Computed values

Compound & Space group & Case & Functional & Result \\
\hline
penkvilksite-1M (Na2TiSi4O11·2H2O) & - & - & DFT (r2SCAN) & formation energy per atom -2.5 eV per atom \\
AsSbSr2Zn & P2_1/m, #11 & - & r2SCAN+rVV10 & mean atomic volume 31 A^3/atom \\
Li4Y3VO8 & C2 & - & r2SCAN+U & splitting between the top valence band and the next same-spin band 0.02 eV \\
AgCO5Rb5 & Pmm2, #25 & - & r2SCAN+rVV10 & computed E_gap 1.4 eV \\
CoRh4SnZn2 & P4/mmm, #123 & tin-119 Mössbauer spectra & DFT (r2SCAN) & tin isomer shift referenced to SnO2 or CaSnO3 1.27 mm/s; Sn Mössbauer ΔEQ -0.05 mm/s; tin electric field gradient (Vzz) 0.64 ×10²¹ V/m²; EFG asymmetry parameter η at the Sn site 0.00 \\
Gd6TeO12 & R-3 & - & DFT (r2SCAN) & n-type DOS effective mass 0.86 m_0; effective density of states at the conduction band edge at 300 K 2e+19 per cm³; separation between the lowest conduction band and the next one of the same spin 1.28 eV; effective hole mass 5.4 m_0; hole density-of-states effective mass 15 m_0; Nv at 300 K 1.4e+21 per cm³ \\
AgBr6Na2Tl3 & C2/m, #12 & - & r2SCAN+rVV10 & energy above the convex hull 37 meV atom⁻¹; cohesive energy Ec 2.90 eV per atom; D_calc 5.78 g/cm3; ΔEf with SOC -1.076 eV per atom \\
FO10Rb2ScSi4 & I4/m, #87 & - & DFT (r2SCAN) & bulk modulus 82 GPa \\